Simulation summary

Formula & Space group & Method & Result \\
\hline
Zr2(PO4)2(SO4) & Pc & DFT (r2SCAN) & nearest neighbours (S–O) 1.46 Å; nearest neighbours (P–O) 1.52 Å; nearest neighbours (Zr–O) 1.99 Å \\
Ti$_3$CoTe & P2$_1$/m & DFT (r2SCAN) & formation energy -0.4 eV/atom \\
Y2Nb2Ge2C & I4/mmm & DFT (r2SCAN) & mean interband ε2 from 800 to 2500 nm 28 \\
K2Cr2TiSe6 & C2/m & r2SCAN+rVV10 & energy above hull 0.0 meV/atom; cohesive energy 3.96 eV/atom; density 4.31 g/cm³ \\
ScCuAg & P4/nmm & DFT (r2SCAN) & states at the Fermi level 0.34 per eV per atom \\
LaMgIr$_2$Ga$_2$ & P$\bar{3}$m1 & DFT (r2SCAN) & states at Fermi level with spin-orbit coupling 0.34 per eV per atom \\
Ba$_5$Bi$_2$O$_2$ & C2/m & r2SCAN+rVV10 & elastic constant (C46) 6.3 GPa \\
EuOsRhSi$_2$ & I$\bar{4}$m2 & DFT (r2SCAN) & electrons per atom (filled shells, Rh 4d) 8.4; band centre from the Fermi level (filled shells, Rh 4d) -3.16 eV; electrons per atom (filled shells, Si 3p) 2.7; band centre from the Fermi level (filled shells, Si 3p) -3.72 eV \\
Sc$_2$ZnGe$_2$ & P4/mbm & DFT (r2SCAN) & mean interband ε2 from 800 to 2500 nm 25 \\
BaZnIn & P63/mmc & DFT (r2SCAN) & wavelength (dip in reflectance) 460 nm; reflectance (dip in reflectance) 36 % \\
Na$_3$Tl$_3$CrBr$_8$ & C2/m & r2SCAN+U+rVV10 & electron mass (along b) 2.1 m_e; electron mass (along c) 2.2 m_e; electron mass (normal to the bc plane) 44 m_e \\
Y$_4$CoAg & F$\bar{4}$3m & DFT (r2SCAN) & states at the Fermi level 1.04 per eV per atom \\